First-principles data

| Crystal | Space group | Case | Theory | Remark | Cleavage energy Ecl [J/m2] |
|---|---|---|---|---|---|
| RhSbSe4 | C2/m, no. 12 | atomically thin sheet, 2-layer stack | rVV10 | - | 0.46 |
| Mo2STe3 | C2/m, no. 12 | atomically thin sheet, 3-layer stack | r²SCAN+rVV10 | - | 0.38 |
| Pd2Se3 | Cmcm, no. 63 | atomically thin sheet, 1-layer-thick film | HSE06+D3 | - | 0.28 |
| ZrSSe | Pmn21, no. 31 | atomically thin sheet, 5-layer stack | HSE06+D3 | doubtful: the cell may not be fully relaxed | 0.26 |
| TaMo3ReS10 | Cm, no. 8 | atomically thin sheet, 2-layer stack | PET-MAD-S 1.6+D3(BJ) (machine-learned potential) | - | 0.53 |
| SbAt3 | R-3, no. 148 | atomically thin sheet, 1-layer-thick film | optB88-vdW | - | 0.25 |
| ZrPt2S2Se4 | Cm, no. 8 | atomically thin sheet, 4-layer stack | r²SCAN+D3(BJ) | - | 0.43 |
| In3SeF7 | P3m1, no. 156 | atomically thin sheet, 1-layer-thick film | r²SCAN+D3(BJ) | - | 0.10 |
| USb2O6 | C2/m | sheet, 1 layer | PET-MAD-S 1.6+D3(BJ) (machine-learned potential) | - | 0.55 |
| Hf3Ti2S2Se8 | C2/m | sheet, 2 layers | r²SCAN+D3(BJ) | - | 0.38 |
| W3Mo2S10 | Cm | sheet, 1 layer | PET-OMAD-S+D3(BJ) (machine-learned potential) | - | 0.90 |
| Sr2TeBr2 | R-3m, no. 166 | atomically thin sheet, 2-layer stack | HSE06+D3 | doubtful: the cell may not be fully relaxed | 0.13 |
| TaWMoSe6 | Cm, no. 8 | atomically thin sheet, 2-layer stack | rVV10 | - | 0.52 |
| ScSbSe3 | P21/m, no. 11 | atomically thin sheet, 2-layer stack | PET-OMAD-S+D3(BJ) (machine-learned potential) | - | 0.56 |
| ZrSnS2Te2 | Pm, no. 6 | atomically thin sheet, 3-layer stack | rVV10 | doubtful | 0.37 |
| Cu2CrS4 | P-42m, no. 111 | atomically thin sheet, 3-layer stack | r²SCAN+rVV10 | - | 0.34 |
| Hf2ZrS4Se2 | Cm, no. 8 | atomically thin sheet, 1-layer-thick film | r²SCAN+D3(BJ) | - | 0.33 |
| SnFBr | P21/m, no. 11 | atomically thin sheet, 2-layer stack | r²SCAN+rVV10 | - | 0.35 |
| Te2Se | P63mc, no. 186 | atomically thin sheet, 2-layer stack | r²SCAN+D3(BJ) | - | 0.39 |
| SnPtS3Se | Cm | sheet, 2 layers | SevenNet-0+D3(BJ) (machine-learned potential) | - | 0.43 |
| CdMn2Br6 | P-31m, no. 162 | atomically thin sheet, 2-layer stack | r²SCAN+rVV10 | - | 0.21 |
| Pt5Se9Te | Cm | sheet, 2 layers | r²SCAN+D3(BJ) | - | 0.47 |
| LaHBr2 | P63/mmc, no. 194 | atomically thin sheet, 3-layer stack | MACE-MPA-0+D3(BJ) (machine-learned potential) | - | 0.18 |
| LaHCl2 | R3m | sheet, 1 layer | PET-OMAD-S+D3(BJ) (machine-learned potential) | - | 0.34 |